We ran r²SCAN+rVV10 with HSE06 band edges on P-3m1 BaMg2Bi2(0001) on Pnnm CaBr2(110) and found that its VBM of BaMg$_{2}$Bi$_{2}$ relative to CaBr$_{2}$ is 4.58 eV and its CBM of BaMg$_{2}$Bi$_{2}$ relative to CaBr$_{2}$ is -0.732 eV.
We ran DFT-r2SCAN on the Tc–amorphous Al$_{2}$O$_{3}$ interface (remark: a learned potential made the glass; this method failed a lab check: effective work function on HfO₂) and found that its metal gate effective work function is 4.17 eV.